Task: estimate the DFT (r2SCAN) result for Au-197 Moessbauer spectrometry of MgAu$_{2}$Al (Fm$\bar{3}$m).
Answer: gold quadrupole splitting Δ 0.00 mm/s

Q: What does DFT (r2SCAN) give for the 197Au Mössbauer spectrum of TiPdAuZn (F-43m)?
A: The gold quadrupole splitting Δ is 0.00 mm/s.

Q: What does DFT (r2SCAN) give for Au-197 Moessbauer spectrometry of ScNiAuIn (F$\bar{4}$3m)?
A: The gold quadrupole splitting Δ is 0.00 mm/s.

Task: estimate the DFT (r2SCAN) result for Au-197 Moessbauer spectrometry of AuCr$_{2}$S$_{4}$ (Fd$\bar{3}$m).
Answer: gold quadrupole splitting Δ 0.00 mm/s

Q: What does DFT (r2SCAN) give for Au-197 Moessbauer spectrometry of ScMg$_{2}$Au (F$\bar{4}$3m)?
A: The gold quadrupole splitting Δ is 0.00 mm/s.

Q: What does DFT (r2SCAN) give for Au-197 Moessbauer spectrometry of YAuZnIn (F$\bar{4}$3m)?
A: The gold quadrupole splitting Δ is 0.00 mm/s.

Q: What does DFT (r2SCAN) give for the 197Au Mössbauer spectrum of CaYAgAu (F-43m)?
A: The gold quadrupole splitting Δ is 0.00 mm/s.

Q: What does DFT (r2SCAN) give for Au-197 Moessbauer spectrometry of MgAgAuAl (F$\bar{4}$3m)?
A: The gold quadrupole splitting Δ is 0.00 mm/s.

Q: What does DFT (r2SCAN) give for Au-197 Moessbauer spectrometry of Li$_{2}$AuSb (F$\bar{4}$3m)?
A: The gold quadrupole splitting Δ is 0.00 mm/s.

Task: estimate the DFT (r2SCAN) result for Au-197 Moessbauer spectrometry of ScZrPdAu (F$\bar{4}$3m).
Answer: gold quadrupole splitting Δ 0.00 mm/s

Q: What does DFT (r2SCAN) give for Au-197 Moessbauer spectrometry of HfAu$_{2}$Zn (Fm$\bar{3}$m)?
A: The gold quadrupole splitting Δ is 0.00 mm/s.

Q: What does DFT (r2SCAN) give for Au-197 Moessbauer spectrometry of LaPd$_{4}$Au (F$\bar{4}$3m)?
A: The gold quadrupole splitting Δ is 0.00 mm/s.